Calculated properties

Within PET-MAD-S 1.6 (machine-learned potential), Cu$_4$Ag$_3$ in I4mm, no. 107 is found to have a bulk modulus of 111 GPa. Within GGA-PBEsol, ZnIrSr$_2$ in R3m, no. 160 is found to have a bulk modulus of 27 GPa.